Computed values

HgC$_{3}$NH$_{4}$Cl$_{2}$ [P$\bar{1}$, triclinic]; r2SCAN+rVV10; electron mass 16° off the [1$\bar{1}$0] direction 1.3 mₑ; electron mass 25° off the [110] direction 2.8 mₑ; effective electron mass at 7° to the ab-plane normal 5.8 mₑ
Ag$_{2}$Ir$_{4}$B$_{3}$ [Amm2, orthorhombic]; r²SCAN; Ir 5d projected DOS at the Fermi level (states/eV per Ir atom) 0.45; Ag 4d projected DOS at the Fermi level (states/eV per Ag atom) 0.053; B 2p projected DOS at the Fermi level (states/eV per B atom) 0.12
C11H20PPd [P-1]; HSE; calculated band gap 3.26 eV
Ga$_{2}$Ca$_{5}$Ge [I4/mcm, tetragonal]; r²SCAN; net spin moment 0.08 Bohr magnetons per atom